compound & symmetry & system & method & remark & κ_lat ⊥ c at 300 K [W/(m K)] & lattice thermal conductivity κL along c at 300 K [W/(m K)] \\
\hline
ZrHfN₂O & I4mm & external pressure of 3 GPa & r2SCAN & doubtful & 24.06 & 10.13 \\